Calculated properties

compound & space group & system & theory & remark & result \\
\hline
rutile (titanium dioxide) & - & Tc on the Ti site (Tc$_{\mathrm{Ti}}$), charge +1, spin 1, about C2 symmetry, nucleus: O with 2 Ti at 1.95 to 1.96 Å and 1 Tc at 1.99 Å, 1.99 Å from the atom with the most spin, mean of 2 alike & PBEsol on HSE06 geometries & - & isotropic ¹⁷O hyperfine coupling a 0.42 MHz; axial ¹⁷O hyperfine coupling b (A∥ = a + 2b) 3.46 MHz; net spin on the atom (in its Voronoi cell) 0.095 electrons \\
tetragonal germanium dioxide & - & defect pair of Al on the Ge site and Al on the Ge site (Al$_{\mathrm{Ge}}$–Al$_{\mathrm{Ge}}$), charge 0, spin 1, about Cs symmetry, nucleus: O with 3 Ge at 1.89 to 1.90 Å, 4.84 Å from the atom with the most spin, mean of 2 alike & HSE & - & isotropic ¹⁷O hyperfine coupling a -1.46 MHz; axial ¹⁷O hyperfine coupling b (A∥ = a + 2b) -2.53 MHz; quadrupole coupling eQVzz/h of ¹⁷O 7.71 MHz; field-gradient asymmetry η 0.18; net spin on the atom (in its Voronoi cell) 0.026 electrons; net s spin on the atom (in its PAW sphere) 0.001 electrons \\
monoclinic ZrO2 & P21/c & Nb on Zr's site next to interstitial H, charge -1, spin 1/2, about C1 symmetry, nucleus: O with 2 Zr at 2.03 to 2.14 Å and 1 Nb at 2.08 Å, 2.08 Å from the atom with the most spin & PBEsol on HSE06 geometries & - & isotropic ¹⁷O hyperfine coupling a 5.13 MHz; axial ¹⁷O hyperfine coupling b (A∥ = a + 2b) -2.62 MHz; quadrupole coupling eQVzz/h of ¹⁷O -0.97 MHz; net spin on the atom (in its Voronoi cell) 0.036 electrons \\
ZnO (zinc oxide) & - & defect pair of Ag on the Zn site and N on the O site (Ag$_{\mathrm{Zn}}$–N$_{\mathrm{O}}$), charge +2, spin 1, about Cs symmetry, nucleus: O with 4 Zn at 1.90 to 2.01 Å, 2.86 Å from the atom with the most spin, mean of 2 alike & PBEsol on HSE06 geometries & - & isotropic ¹⁷O hyperfine coupling a -4.25 MHz; axial ¹⁷O hyperfine coupling b (A∥ = a + 2b) -1.82 MHz; quadrupole coupling eQVzz/h of ¹⁷O -1.44 MHz; net spin on the atom (in its Voronoi cell) 0.025 electrons \\
MgO (magnesium oxide) & - & defect pair of Ga on the Mg site and H in an interstitial position (Ga$_{\mathrm{Mg}}$–H$_{\mathrm{i}}$), charge +1, spin 1/2, about C4v symmetry, nucleus: O with 1 H at 1.03 Å and 5 Mg at 1.93 to 2.18 Å, 1.03 Å from the atom with the most spin & r²SCAN on HSE06 geometries & this charge is never the stable one; in a test radical the isotropic part was over 25% off the all-electron value & isotropic ¹⁷O hyperfine coupling a -168 MHz; axial ¹⁷O hyperfine coupling b (A∥ = a + 2b) -28.2 MHz \\
HfSiO$_4$ (hafnium silicate) & I4$_1$/amd, tetragonal & Sc on the Hf site (Sc$_{\mathrm{Hf}}$), charge 0, spin 1/2, about C1 symmetry, nucleus: O with 1 Si at 1.59 Å, 1 Hf at 2.16 Å and 1 Sc at 2.31 Å, 2.52 Å from the atom with the most spin & HSE & a lower, rearranged state exists & isotropic ¹⁷O hyperfine coupling a -6.20 MHz; axial ¹⁷O hyperfine coupling b (A∥ = a + 2b) -10.5 MHz; quadrupole coupling eQVzz/h of ¹⁷O 3.44 MHz; field-gradient asymmetry η 0.87; net spin on the atom (in its Voronoi cell) 0.059 electrons; net s spin on the atom (in its PAW sphere) 0.001 electrons \\
bixbyite indium oxide & Ia-3, cubic & Tc on the In site (Tc$_{\mathrm{In}}$), charge +2, spin 1, on the In site with 6 O at a mean 2.19 Å, about C2 symmetry, nucleus: O with 1 Tc at 1.92 Å and 3 In at 2.31 to 2.36 Å, 1.92 Å from the atom with the most spin, mean of 2 alike & PBEsol on HSE06 geometries & - & isotropic ¹⁷O hyperfine coupling a -3.46 MHz; axial ¹⁷O hyperfine coupling b (A∥ = a + 2b) 3.77 MHz; quadrupole coupling eQVzz/h of ¹⁷O 2.88 MHz; net spin on the atom (in its Voronoi cell) 0.099 electrons \\
beta-gallium oxide & C2/m, monoclinic & defect pair of In on the Ga site and a vacant O site (In$_{\mathrm{Ga}}$–Va$_{\mathrm{O}}$), charge +1, spin 1/2, on the Ga site with 4 O at a mean 1.84 Å and the O site with 3 Ga at a mean 1.91 Å, about Cs symmetry, nucleus: O with 3 Ga at 1.85 to 1.90 Å, 3.37 Å from the atom with the most spin, mean of 2 alike & r²SCAN on HSE06 geometries & this charge is never the stable one; in a test radical the isotropic part was over 25% off the all-electron value & isotropic ¹⁷O hyperfine coupling a -18.0 MHz; axial ¹⁷O hyperfine coupling b (A∥ = a + 2b) -3.27 MHz \\
HfZrO$_4$ (HZO) & Pc, monoclinic & defect pair of C on the O site and Sc on the Hf site (C$_{\mathrm{O}}$–Sc$_{\mathrm{Hf}}$), polar orthorhombic phase, Hf and Zr in alternate (001) planes, charge 0, spin 1/2, on the O site with 2 Hf and 1 Zr at a mean 2.11 Å, about C1 symmetry, nucleus: O with 2 Hf at 2.13 to 2.18 Å and 2 Zr at 2.16 to 2.28 Å, 4.39 Å from the atom with the most spin & r²SCAN on HSE06 geometries & this charge is never the stable one; in a test radical the isotropic part was over 25% off the all-electron value & isotropic ¹⁷O hyperfine coupling a -10.2 MHz; axial ¹⁷O hyperfine coupling b (A∥ = a + 2b) -3.42 MHz \\
alpha-alumina & R-3c, rhombohedral & defect pair of Y on the Al site and Zn on the Al site (Y$_{\mathrm{Al}}$–Zn$_{\mathrm{Al}}$), charge +1, spin 1, about C1 symmetry, nucleus: O with 3 Al at 1.89 to 1.96 Å, 2.79 Å from the atom with the most spin & HSE & - & isotropic ¹⁷O hyperfine coupling a -26.8 MHz; axial ¹⁷O hyperfine coupling b (A∥ = a + 2b) -54.0 MHz; quadrupole coupling eQVzz/h of ¹⁷O -10.7 MHz; field-gradient asymmetry η 0.21; net spin on the atom (in its Voronoi cell) 0.674 electrons; net s spin on the atom (in its PAW sphere) 0.012 electrons \\
monoclinic HfO2 & P21/c & Zr on Hf's site next to interstitial O, charge +1, spin 1/2, about C1 symmetry, nucleus: O with 2 Hf at 2.06 to 2.13 Å, 1 Zr at 2.10 Å and 1 O at 2.20 Å, 2.2 Å from the atom with the most spin & r²SCAN on HSE06 geometries & this charge is never the stable one; in a test radical the isotropic part was over 25% off the all-electron value & isotropic ¹⁷O hyperfine coupling a -40.3 MHz; axial ¹⁷O hyperfine coupling b (A∥ = a + 2b) -34.1 MHz \\
InGaZnO$_4$ (IGZO) & P2/m, monoclinic & W on the In site (W$_{\mathrm{In}}$), Ga and Zn ordered in rows, charge +2, spin 1/2, on the In site with 6 O at a mean 2.19 Å, about Ci symmetry, nucleus: O with 1 W at 2.01 Å, 1 Zn at 2.06 Å and 2 In at 2.22 to 2.24 Å, 2.01 Å from the atom with the most spin, mean of 2 alike & PBEsol on HSE06 geometries & sensitive to the k-mesh & isotropic ¹⁷O hyperfine coupling a -10.2 MHz; axial ¹⁷O hyperfine coupling b (A∥ = a + 2b) -3.87 MHz; quadrupole coupling eQVzz/h of ¹⁷O -0.59 MHz; net spin on the atom (in its Voronoi cell) 0.039 electrons \\
cubic Y2O3 & Ia-3 & Ge on Y's site next to a vacancy of O, charge 0, spin 1/2, on the Y site with 6 O at a mean 2.28 Å, about C1 symmetry, nucleus: O with 4 Y at 2.21 to 2.35 Å, 3.86 Å from the atom with the most spin & PBEsol on HSE06 geometries & this charge is never the stable one & isotropic ¹⁷O hyperfine coupling a -11.1 MHz; axial ¹⁷O hyperfine coupling b (A∥ = a + 2b) -2.72 MHz; net spin on the atom (in its Voronoi cell) 0.040 electrons \\
wurtzite AlN & P63mc & B on Al's site next to O on N's site, charge 0, spin 1/2, about Cs symmetry, nucleus: O with 3 Al at 1.82 to 1.83 Å, part of the defect, 2.96 Å from the atom with the most spin & PBEsol on HSE06 geometries & - & isotropic ¹⁷O hyperfine coupling a 0.07 MHz; axial ¹⁷O hyperfine coupling b (A∥ = a + 2b) -0.20 MHz; quadrupole coupling eQVzz/h of ¹⁷O 3.07 MHz; net spin on the atom (in its Voronoi cell) 0.002 electrons \\
tetragonal strontium titanate & - & Ru on the Ti site (Ru$_{\mathrm{Ti}}$), charge +2, spin 1, about C1 symmetry, nucleus: O with 1 Ru at 1.86 Å, 1 Ti at 2.16 Å and 2 Sr at 2.70 to 2.74 Å, 1.86 Å from the atom with the most spin, mean of 2 alike & HSE & some of the distortion may be the host's own & isotropic ¹⁷O hyperfine coupling a -3.68 MHz; axial ¹⁷O hyperfine coupling b (A∥ = a + 2b) -10.7 MHz; quadrupole coupling eQVzz/h of ¹⁷O 3.23 MHz; field-gradient asymmetry η 0.81; net spin on the atom (in its Voronoi cell) 0.095 electrons; net s spin on the atom (in its PAW sphere) 0.001 electrons \\
cassiterite (tin dioxide) & - & defect pair of N on the O site and N on the O site (N$_{\mathrm{O}}$–N$_{\mathrm{O}}$), charge +2, spin 1, about C1 symmetry, nucleus: O with 3 Sn at 2.06 Å, 3.61 Å from the atom with the most spin & PBEsol on HSE06 geometries & - & isotropic ¹⁷O hyperfine coupling a -6.47 MHz; axial ¹⁷O hyperfine coupling b (A∥ = a + 2b) -3.06 MHz; quadrupole coupling eQVzz/h of ¹⁷O 6.39 MHz; net spin on the atom (in its Voronoi cell) 0.042 electrons \\
alpha-quartz silica & - & defect pair of C on the O site and Na in an interstitial position (C$_{\mathrm{O}}$–Na$_{\mathrm{i}}$), charge 0, spin 1/2, about C1 symmetry, nucleus: O with 2 Si at 1.61 to 1.62 Å, 2.79 Å from the atom with the most spin & r²SCAN on HSE06 geometries & in a test radical the isotropic part was over 25% off the all-electron value & isotropic ¹⁷O hyperfine coupling a -5.05 MHz; axial ¹⁷O hyperfine coupling b (A∥ = a + 2b) -5.60 MHz \\
hexagonal lanthanum oxide & - & Ge on the La site (Ge$_{\mathrm{La}}$), charge 0, spin 1/2, about C3v symmetry, nucleus: O with 5 La at 2.39 to 2.84 Å, 3.39 Å from the atom with the most spin, mean of 3 alike & r²SCAN on HSE06 geometries & this charge is never the stable one; in a test radical the isotropic part was over 25% off the all-electron value & isotropic ¹⁷O hyperfine coupling a -5.45 MHz; axial ¹⁷O hyperfine coupling b (A∥ = a + 2b) -1.34 MHz \\
ZrSiO$_4$ (zirconium silicate) & I4$_1$/amd, tetragonal & defect pair of N on the O site and a vacant O site (N$_{\mathrm{O}}$–Va$_{\mathrm{O}}$), charge 0, spin 1/2, about Cs symmetry, nucleus: O with 1 Si at 1.63 Å and 2 Zr at 2.16 to 2.24 Å, 3.54 Å from the atom with the most spin, mean of 2 alike & DD-PBE0 on HSE06 geometries & this charge is never the stable one & isotropic ¹⁷O hyperfine coupling a -5.86 MHz; axial ¹⁷O hyperfine coupling b (A∥ = a + 2b) -2.48 MHz; quadrupole coupling eQVzz/h of ¹⁷O -2.54 MHz; net spin on the atom (in its Voronoi cell) 0.029 electrons \\